r²SCAN gives Zr6Co2Zn in Immm a plasma energy of 1.79 eV, a Fermi-surface rms average of vF of 1.55 ×10⁵ m/s, an electrical resistivity times electron MFP of 26.3 ×10⁻¹⁶ Ω m², a minimum plasma energy ħω_p of 1.54 eV, a maximum plasma frequency of 1.95 eV and a resistivity–mean free path product along the best axis of 23.5 ×10⁻¹⁶ Ω m².
r²SCAN gives Y2Pd4AlSi3 in P-4m2 a plasma energy of 4.83 eV, a Fermi-surface rms average of vF of 5.67 ×10⁵ m/s, an electrical resistivity times electron MFP of 12.7 ×10⁻¹⁶ Ω m², a minimum plasma energy ħω_p of 3.75 eV, a maximum plasma frequency of 5.29 eV and a resistivity–mean free path product along the best axis of 10.6 ×10⁻¹⁶ Ω m².
r²SCAN gives EuAs2O6 in P-31m a plasma energy of 0.87 eV, a Fermi-surface rms average of vF of 1.22 ×10⁵ m/s, an electrical resistivity times electron MFP of 176 ×10⁻¹⁶ Ω m², a minimum plasma energy ħω_p of 0.74 eV, a maximum plasma frequency of 0.93 eV and a resistivity–mean free path product along the best axis of 170 ×10⁻¹⁶ Ω m².
r²SCAN gives MgCoIn2 in Cmcm a plasma energy of 4.34 eV, a Fermi-surface rms average of vF of 6.92 ×10⁵ m/s, an electrical resistivity times electron MFP of 21.0 ×10⁻¹⁶ Ω m², a minimum plasma energy ħω_p of 4.13 eV, a maximum plasma frequency of 4.53 eV and a resistivity–mean free path product along the best axis of 19.1 ×10⁻¹⁶ Ω m².
r²SCAN gives Mn2Pt8P in P4/mmm a plasma energy of 4.57 eV, a Fermi-surface rms average of vF of 4.70 ×10⁵ m/s, an electrical resistivity times electron MFP of 12.7 ×10⁻¹⁶ Ω m², a minimum plasma energy ħω_p of 4.26 eV, a maximum plasma frequency of 4.71 eV and a resistivity–mean free path product along the best axis of 12.3 ×10⁻¹⁶ Ω m².
r²SCAN predicts that W2Mo in Fmmm has a plasma energy of 7.41 eV, a Fermi-surface rms average of vF of 8.87 ×10⁵ m/s, an electrical resistivity times electron MFP of 8.41 ×10⁻¹⁶ Ω m², a minimum plasma energy ħω_p of 7.11 eV, a maximum plasma frequency of 7.66 eV and a resistivity–mean free path product along the best axis of 7.71 ×10⁻¹⁶ Ω m².
r²SCAN gives CrMn2C in P2_1/m a plasma energy of 1.42 eV, a Fermi-surface rms average of vF of 1.65 ×10⁵ m/s, an electrical resistivity times electron MFP of 43.6 ×10⁻¹⁶ Ω m², a minimum plasma energy ħω_p of 1.28 eV, a maximum plasma frequency of 1.65 eV and a resistivity–mean free path product along the best axis of 32.9 ×10⁻¹⁶ Ω m².
r²SCAN predicts that Ni4Pt4Cu5 in I4/m has a plasma energy of 4.02 eV, a Fermi-surface rms average of vF of 3.20 ×10⁵ m/s, an electrical resistivity times electron MFP of 14.1 ×10⁻¹⁶ Ω m², a minimum plasma energy ħω_p of 3.94 eV, a maximum plasma frequency of 4.05 eV and a resistivity–mean free path product along the best axis of 13.5 ×10⁻¹⁶ Ω m².